DFT results

Compound; Case; Functional; Remark; Result
amorphous Ga2O3; "Ga atom (neighbours O at 1.82, 1.83 and 1.93 Å; nearest metal Ga at 2.90 Å; 2.63 Å from the defect) with the most spin in its sphere at interstitial H (charge 0; as a hydroxyl; nearest metals Ga at 2.4 Å, Ga at 2.6 Å, Ga at 2.6 Å, Ga at 3.2 Å and Ga at 3.2 Å)"; HSE06 on r²SCAN geometries; "a learned potential made the glass; this form is never the stable one in HSE06"; "s-channel spin population in the atom's projector augmented-wave sphere 0.129 electrons; p-orbital spin population in the atom's PAW sphere 0.113 electrons; on-site d spin population (PAW sphere) 0.012 electrons"
amorphous Al2O3 surface with an OH density of 7.2 nm⁻²; "reaction Mo(CO)6 → Mo(CO)5* + CO at a full inhibitor layer of butylamine (bound by BuNH2 + OH* → C4H10N* + H2O; 3.6 per nm²), less one molecule per cell,, 1.11 nm² supercell"; ωB97M-V//r²SCAN+rVV10; "not checked against measurements; one patch of a glass that a learned potential made; the slab has a lower form"; final-state energy with products adsorbed, relative to reactants at infinite separation 0.23 eV
Ga adatom on free-standing O-doped 1H-MoS2 monolayer (one upper-face S replaced by O); landing site for approach from below; r²SCAN+rVV10; -; "Bader charge on the Ga atom 0.68 e; closest Ga–S distance 2.65 Å"
gas-phase reaction RuOF3 → RuOF2 + F; -; a collision-limit estimate on CCSD(T)//PBE0-D3(BJ) with Lindemann falloff; "not checked against measurements; a ground state's spin is unsure"; lg(k_upper / s⁻¹) at 300 °C, 100 Pa of N2 -9.9
ionizing electron–Si(SH)3 collision producing Si(SH)2 + SH⁺ + 2e in the gas phase; -; ωB97M-V//ωB97X-D3(BJ); not checked against measurements; thermochemical reaction threshold ΔE(0 K) 12.20 eV
gas-phase dissociative electron attachment e⁻ + BMe2(PH3) → BMe(PH3)⁻ + CH3; -; ωB97M-V//ωB97X-D3(BJ); not checked against measurements; thermochemical reaction threshold ΔE(0 K) 3.73 eV
non-polar orthorhombic (Pbcn) Hf0.5Zr0.5O2 with Gd on 6.25% of the cation sites and Ta on 6.25% of the cation sites; stress-free, one quasi-random Hf14Zr14Gd2Ta2O64 cell; r2SCAN; not checked against measurements; relative energy (polar Pca2_1 phase = 0) 38.6 meV per formula unit
rhodium (111) surface with adsorbed C2H4; surface cell area 1.01 nm²; r²SCAN+rVV10//rev-vdW-DF2; the slab's lower magnetic state isn't used; "average adsorption energy per adsorbate at a coverage of 1.0 nm⁻² (negative if bound) -1.50 eV; average adsorption energy per adsorbate at a coverage of 2.0 nm⁻² (negative if bound) -1.47 eV; average adsorption energy per adsorbate at a coverage of 3.0 nm⁻² (negative if bound) -1.44 eV; average adsorption energy per adsorbate at a coverage of 4.0 nm⁻² (negative if bound) -1.41 eV; average adsorption energy per adsorbate at a coverage of 5.0 nm⁻² (negative if bound) -1.36 eV; average adsorption energy per adsorbate at a coverage of 6.0 nm⁻² (negative if bound) -1.22 eV"
the gas-phase dissociation AlH(OMe)⁺ → AlH⁺ + OCH3; -; ωB97M-V//ωB97X-D3(BJ); not checked against measurements; ΔE of dissociation at 0 K 4.73 eV
amorphous In-Ga-Zn oxide (In:Ga:Zn = 1:3:6); "O atom (bonded to 1 Ga and 3 Zn; 3.10 Å from the defect) at an O vacancy (charge +2; the missing O was bonded to 1 In and 2 Zn; nearest metals In at 2.3 Å, Zn at 2.6 Å, Zn at 2.9 Å, Zn at 2.9 Å and Zn at 3.1 Å)"; r2SCAN; "not checked against measurements; a learned potential made the glass; without the cell's charged background, about 0.2 eV higher per unit of positive charge; with the core hole its sign may differ"; "initial-state ΔBE(O 1s) vs. the O mean in the defect-free film 0.56 eV; O 1s binding energy shift in the initial-state approximation, relative to the same atom without the defect 0.06 eV"
scission of CHCHCHCHC* into CHCCHCHC* and H* on γ-TiAl(110) terminated by Al; -; optB88-vdW//rev-vdW-DF2; not checked against measurements; ΔrE for separately adsorbed species -0.18 eV
cyclo[C(CH2CH3)CH2CHCHCHCH]* on Ru(0001); -; r²SCAN+rVV10//rev-vdW-DF2; the same calculation in rev-vdW-DF2 missed its lab check; energy of formation from CH4(g) and H2(g) 5.53 eV
OH-terminated amorphous SiO2 (4.1 OH nm⁻²); "C atom (in a molecule with no bond to the surface; bonded to 3 H and N; one of 10 alike) of intact adsorbed Ta(NMe2)5, surface coverage 0.69 nm⁻²"; PBEsol ΔSCF on r²SCAN+rVV10 geometries; "not checked against measurements; one small patch, and a learned potential made the glass; the surface is metastable, as it has a lower form; at best metastable, as a reacted form is lower"; core-level C 1s binding-energy shift (relative to C bonded to 3 H and N in gaseous Ta(NMe2)5) -0.08 eV
monoclinic (P21/c) ZrO2 with In on 6.25% of the cation sites and Nb on 6.25% of the cation sites; stress-free, one quasi-random Zr28In2Nb2O64 cell; HSE06; not checked against measurements; "shortest axis of the pseudocubic unit cell 5.142 Å; median of the three pseudocubic lattice parameters 5.187 Å; pseudocubic long-axis length 5.324 Å"
InGaZnO4 (amorphous); "Ga atom (bonded to 5 O; to 4 O without the defect; 2.53 Å from the defect) (the higher in coupling of 2 such) at interstitial H (charge -1; as a hydroxyl; nearest metals Ga at 2.5 Å, Ga at 2.5 Å, Ga at 2.8 Å, Ga at 2.9 Å and In at 3.0 Å)"; LAK on r²SCAN geometries; "such values missed their lab check; a learned potential made the glass; metals trap two of the electrons, and in HSE06 such forms are almost never as stable as charge +1; includes a lasting rearrangement of the glass"; C_Q (e²qQ/h) of ⁷¹Ga 15.6 MHz
gaseous Al(tBu)Cl2; -; PBE0-D3(BJ); -; "molecular dipole moment 2.21 D; energy of the highest occupied molecular orbital -7.65 eV; calculated HOMO–LUMO gap 6.66 eV; zero-point vibrational energy 325.5 kJ/mol; standard molar entropy at 298 K 428 J/(mol K); wavenumber of the strongest IR-active mode in the harmonic approximation 588 cm-1"